First-principles data

PBE predicts that MnCu5 [P2/m, #10] has an electronic density of states near the Fermi level (within about 0.2 eV) of 0.463 states/eV per atom, a spin polarization ratio near the Fermi energy of -34.58 % and a maximum site-projected spin moment of 3.374 Bohr magnetons.
r2SCAN gives Hg5SSe4 [R3m, #160] (-1% uniaxial strain along [0001]) an average volume per atom of 28.9 A^3/atom.
SevenNet-0 (machine-learned potential) gives Zr4TiC2N3 [I4/mmm, #139] a bulk modulus B_0 of 228 GPa.
PBEsol predicts that Ga3As2Sb [Imm2] (+1.5% biaxial strain in the (001) plane) has an average volume per atom of 24.9 A^3/atom.
PBE gives TiVO4 [Pmmm, #47] (-0.5% biaxial strain in the (001) plane) a longest Ti–X distance (X = first-shell neighbor) of 2.010 Å and a relative change in the (001) interplanar spacing of 0.182 %.
PBEsol predicts that VReS2Se2 [P-6m2] has an electronic density of states near the Fermi level (within about 0.2 eV) of 0.669 states/eV per atom, a spin polarization ratio near the Fermi energy of -21.77 % and a maximum site-projected spin moment of 0.932 Bohr magnetons.
AM05 gives Re2MoO9 [P-3m1, #164] an electronic density of states near the Fermi level (within about 0.4 eV) of 0.179 states/eV per atom.
PBEsol predicts that Al2AsSb [P3m1, #156] has a directional harmonic mean hole mass ⟨1/m_h*⟩⁻¹ of 0.233 m0, an isotropic shear modulus μ (Hill approximation) of 32.63 GPa, an isotropic Young's modulus in the Voigt–Reuss–Hill (VRH) scheme of 83.10 GPa, an elastic stiffness c11 of 107.9 GPa and an elastic stiffness c12 of 41.12 GPa.
PBE gives Co4HfZrSi4 [C2/m, #12] (+1.5% uniaxial strain along [001], other dimensions held) an electronic density of states near the Fermi level (within about 0.2 eV) of 0.562 states/eV per atom, an E(ε) − E(0) of 2.820 meV atom⁻¹ and a uniaxial normal stress (compression negative) of 4.429 GPa.
r2SCAN gives TaW2 [I4/mmm, #139] an average volume per atom of 16.5 A^3/atom.
r2SCAN gives an atomically thin sheet of WS2 (remark: without LO-TO splitting) a highest-frequency Γ mode without LO–TO splitting of 438 cm-1.
PBEsol gives GeSi2N4 [P21/m, #11] (+2% uniaxial strain along [010]) (remark: doubtful) an electron band mass of 0.43 m0.
r2SCAN predicts that ZnCdO2 [P4/mmm, #123] (remark: without LO-TO splitting) has a highest-frequency Γ mode without LO–TO splitting of 491 cm-1.
PET-OMAD-S (machine-learned potential) gives La2Sc2PbSi [I4mm, #107] (remark: without LO-TO splitting) a highest-frequency Γ mode without LO–TO splitting of 244 cm-1.
HSE06@PBE gives GeSiO4 [P21, #4] (at 6 GPa) a theoretical direct band gap of 6.077 eV.
optB88-vdW predicts that L12 NbCo3 [Pm-3m] (at 7.5 GPa) has an electronic density of states near the Fermi level (within about 0.2 eV) of 0.994 states/eV per atom, a mean magnitude of the group velocity on the Fermi surface of 2.683 10⁵ m/s, an isotropic shear modulus μ (Hill approximation) of 145.7 GPa, an isotropic Young's modulus in the Voigt–Reuss–Hill (VRH) scheme of 371.0 GPa, an elastic stiffness c11 of 411.1 GPa and an elastic stiffness c12 of 204.1 GPa.
WC gives TaMoN [P3m1, #156] an electronic density of states near the Fermi level (within about 0.2 eV) of 0.614 states/eV per atom and a mean magnitude of the group velocity on the Fermi surface of 5.567 10⁵ m/s.
PBEsol gives Ge3Si3N8 [Imm2, #44] (+3% biaxial strain in the (001) plane, other dimensions held) an E(ε) − E(0) of 28.78 meV atom⁻¹ and a mean biaxial stress (tension positive) of 15.95 GPa.
rev-vdW-DF2 gives HfZrSi2O8 [I-4m2] (+6.75% shear strain between [110] and [001]) a theoretical band gap of 4.66 eV.
SevenNet-0 (machine-learned potential) predicts that β-HfMo2O8 [C2/c] (-1% biaxial strain in the (001) plane) has an average volume per atom of 13.3 A^3/atom.
LDA predicts that an atomically thin sheet of FeSe (+1% uniaxial strain along a shortest lattice vector) (remark: doubtful; without LO-TO splitting) has a highest-frequency Γ mode without LO–TO splitting of 354 cm-1.
PBEsol predicts that Fe2SeTe [P-6m2, #187] (+1.5% uniaxial strain along [1-100]) has an average volume per atom of 16.2 A^3/atom.
PBEsol predicts that SrAl2HfO6 [R32, #155] has an average volume per atom of 10.1 A^3/atom.
PBE predicts that Ba2ZrSnO6 [P4/mmm, #123] has a bulk modulus B_0 of 142 GPa.